With r2SCAN, we obtain for rhombohedral Pt2PdRh4 in R-3m an unscreened free-electron (Drude) plasma energy of 7.36 eV, a smallest principal Drude plasma energy ħω_p of 6.68 eV, a LSPR quality factor −ε′/ε″ (λ = 633 nm) of 1.3, a total solar absorptance of an opaque surface of 17 %, a T_vis of a 10 nm film of 14 % and a hyperbolic window width of 0.00 eV.
With HSE06, we obtain for orthorhombic C5H5NO4S in P2_12_12_1 a theoretical lowest direct bandgap of 5.17 eV and a bandgap calculated with spin–orbit coupling (SOC) of 5.17 eV.
With r2SCAN+rVV10, we obtain for monoclinic C13H14Cl2N4OZn in P2/c a number of electrons in occupied 3d states per Zn atom of 10, an occupied Zn 3d band center relative to the valence band maximum of -4.72 eV, a number of electrons in occupied 2p states per C atom of 2.7, an occupied C 2p band center relative to the valence band maximum of -4.89 eV, a number of electrons in occupied 2p states per O atom of 4.8 and an occupied O 2p band center relative to the valence band maximum of -2.70 eV.
With r2SCAN+rVV10, we obtain for tetragonal HfRa2Se4 in I4/mmm an electron effective mass in the ab plane of 0.17 m0.
Calculations on monoclinic TlLiGe2Cl6 in C2/c with r2SCAN+rVV10 yield a principal component of the electric field gradient at the germanium site of -9.36 ×10²¹ V/m², an EFG asymmetry (Ge) of 0.10, an absolute value of the nuclear quadrupole coupling constant of germanium of 44.4 MHz and a highest nuclear quadrupole resonance frequency of germanium of 7.39 MHz.
Calculations on hexagonal In6Au3Sr2 in P-62m with r2SCAN yield an absorption cross section per unit volume of a small sphere in water from 400 to 700 nm of 16 μm²/μm³ and an absorption cross section per unit volume of a small sphere in water from 700 to 1350 nm of 4.7 μm²/μm³.
With r2SCAN+rVV10, we obtain for the 193Ir Mössbauer spectrum of monoclinic IrTl2Br2Cl4 in C2/m an Ir IS vs. Ir metal of -1.15 mm/s.
Calculations on tetragonal MoZr5 in P4/mmm with r2SCAN yield an interband imaginary permittivity ε″ at 0.5 eV of 128, an interband imaginary permittivity ε″ at 0.75 eV of 54, an interband imaginary permittivity ε″ at 1 eV of 35, an interband imaginary permittivity ε″ at 1.25 eV of 28, an interband imaginary permittivity ε″ at 1.5 eV of 21 and an interband imaginary permittivity ε″ at 2 eV of 15.
Calculations on trigonal Bi2Pd4Ca3As2 in P-3m1 with r2SCAN yield a number of electrons in occupied 4s states per As atom of 1.7, a mean energy of the filled arsenic 4s states measured from the Fermi level of -11.02 eV, a number of electrons in occupied 4p states per As atom of 4.3 and a mean energy of the filled arsenic 4p states measured from the Fermi level of -2.92 eV.
With r2SCAN, we obtain for tetragonal Al2Co3Mo in P4/mmm a mean Bader charge on molybdenum atoms of 0.45 e, a mean Bader charge on cobalt atoms of -1.46 e and a mean Bader charge on aluminum atoms of 1.97 e.
With r2SCAN, we obtain for CaPb2As2O6 in C2/m an average Bader volume of Ca of 11.9 Å3, an average Bader volume of Pb of 22.3 Å3, an average Bader volume of As of 15.9 Å3 and an average Bader volume of O of 15.1 Å3.
With HSE06, we obtain for monoclinic InTa3P6O24 in Pc a theoretical lowest direct bandgap of 5.52 eV, a bandgap calculated with spin–orbit coupling (SOC) of 5.39 eV and a theoretical lowest direct bandgap including spin-orbit interaction of 5.44 eV.
With r2SCAN, we obtain for tetragonal SnZn2S4 in I-42m an average Bader volume of Zn of 13.3 Å3, an average Bader volume of Sn of 18.2 Å3 and an average Bader volume of S of 28.2 Å3.
With r2SCAN, we obtain for orthorhombic V2As in Cmce a maximum sphere-projected spin moment of 1.50 Bohr magnetons, a mean spin splitting ⟨ΔE_s⟩ of the filled bands (topmost 1 eV) of 0.061 eV, an average spin splitting within 1 eV above the conduction band minimum of 0.063 eV and a stabilization energy of the best altermagnetic state over the best competing magnetic state of -0.8 meV per magnetic atom.
With HSE06, we obtain for monoclinic FeBe2Y2Si2O10 in P2_1/c a theoretical bandgap of 4.22 eV.
With r2SCAN, we obtain for tetragonal FeBON in P4/nmm a magnetization M of 0.00 μ_B/atom.